Ta3Cu2Al3 (11-20) surface (P3m1), 6.5 Å slab
functional: HSE
remark: doubtful: it includes the strain energy of another functional's geometry
surface energy: 1.80 J/m^2

RbKZn2P2 (P-3m1), (11-20) surface, 4.0 Å film
functional: DFT-LDA
remark: doubtful: it includes the strain energy of another functional's geometry
surface energy: 0.66 J/m^2

Ag4Cu (100) surface (Cmcm), 7.9 Å slab
functional: GGA-PBEsol
surface energy: 1.17 J/m^2

Ag2Te3 (Immm), (010) surface, 13.0 Å film
functional: HISS
remark: doubtful: it includes the strain energy of another functional's geometry
surface energy: 0.41 J/m^2

MgYCu2 (Fm-3m), (110) surface, 9.3 Å film
functional: PET-OMat-S (machine-learned potential)
surface energy: 0.96 J/m^2

Zr2Ni3Sn2 (11-20) surface (R3m), 6.5 Å slab
functional: HISS
remark: doubtful: it includes the strain energy of another functional's geometry
surface energy: 1.93 J/m^2

IrPt3Ni3 (0001) surface (R-3), 8.6 Å slab
functional: HISS
remark: doubtful: it includes the strain energy of another functional's geometry
surface energy: 1.45 J/m^2

Hf3NbC2Si2 (11-20) surface (P3m1), 6.4 Å slab
functional: optB88-vdW
remark: doubtful: it includes the strain energy of another functional's geometry
surface energy: 2.47 J/m^2

Ru5GeSi4 (110) surface (P4/mmm), 8.3 Å slab
functional: HSE
remark: doubtful: it includes the strain energy of another functional's geometry
surface energy: 1.85 J/m^2

Ag2AlTe3 (010) surface (Cc), 19.9 Å slab
functional: r²SCAN
surface energy: 0.37 J/m^2

Zr2NbIn (P4/mmm), (110) surface, 7.5 Å film
functional: HSE
remark: doubtful: it includes the strain energy of another functional's geometry
surface energy: 1.77 J/m^2

Sc5TiAs6 (C2/m), (010) surface, 5.7 Å film
functional: GGA-PBEsol
surface energy: 1.55 J/m^2

SrCoTeO5 (010) surface (C2/c), 9.4 Å slab
functional: SevenNet-l3i5 (machine-learned potential)
surface energy: 1.39 J/m^2

CuIrS2 (100) surface (C2/m), 17.5 Å slab
functional: DFT-LDA
remark: doubtful: it includes the strain energy of another functional's geometry
surface energy: 1.09 J/m^2

Ta4GaB (110) surface (P4/mcc), 8.5 Å slab
functional: r²SCAN
surface energy: 2.96 J/m^2

PdNiF6 (10-10) surface (R-3), 4.3 Å slab
functional: r²SCAN
surface energy: 0.79 J/m^2